compound  symmetry  system  method  result
Au5GaSn  P4/mmm  -  DFT (r2SCAN)  mean interband ε2 from 800 to 2500 nm 51
Ir2AuZn4  Cmmm, orthorhombic  recoil-free γ-ray resonance absorption by iridium-193  DFT (r2SCAN)  isomer shift against Ir metal (Ir) -0.92 mm/s
CoFe(PO4)2  P21/m, monoclinic  -  r2SCAN+U  shear modulus 54.6 GPa; Young's modulus 126 GPa; Poisson ratio 0.16; density 3.72 g/cm³; hydrostatic bulk modulus 60.0 GPa; universal anisotropy index 0.29
C26H34N2O4  P-1, triclinic  -  r2SCAN+rVV10  field gradient Vzz (N) -9.91 ×10²¹ V/m²; field gradient's asymmetry (N) 0.08; quadrupole coupling size (N) 4.90 MHz; highest NQR line (N) 3.77 MHz
Cs2GeI2Br4  I4/mmm, tetragonal  -  r2SCAN+rVV10  calculated least direct gap 0.31 eV; calculated band gap with spin-orbit coupling 0.17 eV
CrV3Se8  R-3m, rhombohedral  -  r2SCAN+rVV10  field gradient Vzz (Cr) -3.91 ×10²¹ V/m²; field gradient's asymmetry (Cr) 0.00; quadrupole coupling size (Cr) 14.2 MHz; highest NQR line (Cr) 7.09 MHz; field gradient Vzz (V) 3.76 ×10²¹ V/m²; field gradient's asymmetry (V) 0.71
K2EuSi4O10  P-1, triclinic  recoil-free γ-ray resonance absorption by europium-151  DFT (r2SCAN)  isomer shift against EuF3 (Eu) -11.6 mm/s; quadrupole coupling (Eu) 22.50 mm/s; field gradient Vzz (Eu) 17.9 ×10²¹ V/m²; field gradient's asymmetry (Eu) 0.46
Li2PbThBr8  P-1, triclinic  -  r2SCAN+rVV10  energy above hull 58 meV/atom; cohesive energy 3.65 eV/atom; density 4.68 g/cm³; formation energy with spin-orbit coupling -1.582 eV/atom